Calculated properties

| formula | space group | system | method | remark | result |
|---|---|---|---|---|---|
| Au3BiIn3Sb2 | P3m1 | gallium incorporated on the gold sublattice (GaAu) (next to 4 In and 4 Sb), substitution level 1/12 | optB88-vdW | doubtful | density of states within about 0.4 eV of the Fermi level 0.393 states/eV per atom |
| AgCdCuS4Si | I-4 | antimony incorporated on the sulfur sublattice (SbS), substitution level 1/16 | DD-r2SCANH | - | computed gap between filled and empty levels 0.000 eV |